First-principles data

r2SCAN meta-GGA run on CaRu2Ge2 (Fddd) finished: states at the Fermi level per eV per atom of its element (Ca 3d) = 0.049, states at the Fermi level per eV per atom of its element (Ru 4d) = 0.37, states at the Fermi level per eV per atom of its element (Ge 4s) = 0.006, states at the Fermi level per eV per atom of its element (Ge 4p) = 0.077
r2SCAN meta-GGA run on LaIrZnAl (R3m) finished: states at the Fermi level per eV per atom of its element (La 5d) = 0.67, states at the Fermi level per eV per atom of its element (La 4f) = 0.072, states at the Fermi level per eV per atom of its element (Ir 5d) = 0.35, states at the Fermi level per eV per atom of its element (Zn 3d) = 0.011, states at the Fermi level per eV per atom of its element (Al 3p) = 0.44
r2SCAN meta-GGA run on La4Ag3Au (P4/mmm) finished: states at the Fermi level per eV per atom of its element (La 5d) = 1.05, states at the Fermi level per eV per atom of its element (La 4f) = 0.12, states at the Fermi level per eV per atom of its element (Ag 4d) = 0.066, states at the Fermi level per eV per atom of its element (Au 5d) = 0.081
r2SCAN meta-GGA run on V6GaSb (Pm-3) finished: states at the Fermi level per eV per atom of its element (V 3d) = 1.47, states at the Fermi level per eV per atom of its element (Ga 4s) = 0.018, states at the Fermi level per eV per atom of its element (Ga 4p) = 0.22, states at the Fermi level per eV per atom of its element (Sb 5s) = 0.013, states at the Fermi level per eV per atom of its element (Sb 5p) = 0.13
r2SCAN meta-GGA run on Ca6AgIn2 (P42/mnm) finished: states at the Fermi level per eV per atom of its element (Ca 3d) = 0.27, states at the Fermi level per eV per atom of its element (Ag 4d) = 0.012, states at the Fermi level per eV per atom of its element (In 5s) = 0.015, states at the Fermi level per eV per atom of its element (In 5p) = 0.25
r2SCAN+rVV10 run on La4Bi2PTe (P2/m) finished: states at the Fermi level per eV per atom of its element (Te 5p) = 0.046
r2SCAN meta-GGA run on Mn2Pt8Zn (C2/m) finished: states at the Fermi level per eV per atom of its element (Mn 3d) = 0.22, states at the Fermi level per eV per atom of its element (Pt 5d) = 0.80, states at the Fermi level per eV per atom of its element (Zn 3d) = 0.009
r2SCAN meta-GGA run on Hf2AlSi (P21/m) finished: states at the Fermi level per eV per atom of its element (Hf 5d) = 0.77, states at the Fermi level per eV per atom of its element (Al 3p) = 0.13, states at the Fermi level per eV per atom of its element (Si 3p) = 0.072